compound & symmetry & system & functional & result \\
\hline
MgZnS2 & Pmn21 & - & r2SCAN & Mg phonon band center 266 cm-1; Zn phonon band center 144 cm-1; S phonon band center 255 cm-1 \\
Ti$_2$Ir$_3$In$_2$ & R$\bar{3}$m, rhombohedral & - & r2SCAN & high-energy cut-off of the phonon spectrum 40 meV \\
La$_3$BeVS$_7$ & P6$_3$, hexagonal & at 600 kelvin & r2SCAN & phonon frequency at which cumulative κ$_{lat}$ reaches 50% of the total 40 cm-1; phonon frequency at which cumulative κ$_{lat}$ reaches 90% of the total 152 cm-1 \\
FeAlF$_6$ & R$\bar{3}$, rhombohedral & at 300 kelvin & r2SCAN+U & cutoff frequency for 50% of the phonon heat transport in 100 nm grains 106 cm-1; cutoff frequency for 90% of the phonon heat transport in 100 nm grains 303 cm-1 \\